Simulation summary

When an O vacancy complexed with NH near the o-Hf0.5Zr0.5O2(100)/a-SiO2 heterointerface (at a depth of 0.3 Å in orthorhombic Hf0.5Zr0.5O2, measured from interface 1) is calculated with HSE06 (remark: one site in one model; a metastable level; the passivant doesn't stay bonded at the defect; the defect moves or rebonds away from this site; includes a wider rearrangement of the stack; its depth differs with its charge; this method missed its lab check), the position of the +4/+3 level above the valence-band top of orthorhombic Hf0.5Zr0.5O2 is 1.99 eV. When an O vacancy with 2 N in place of 2 O beside it near the interface of orthorhombic Hf0.5Zr0.5O2(100) on amorphous Al2O3 (in the amorphous Al2O3, 0.0 Å away from interface 1) is calculated with TASK (remark: one site in one model; a metastable level in HSE06; involves a charge at which two N have bonded as N2 or its anion; the defect moves or rebonds away from this site; a nearby site is lower; a lower state of another sort isn't counted; includes a wider rearrangement of the stack; its depth differs with its charge; the same calculation in HSE06 missed its lab check), the position of the +6/+5 level above the valence-band top of orthorhombic Hf0.5Zr0.5O2 is 2.22 eV.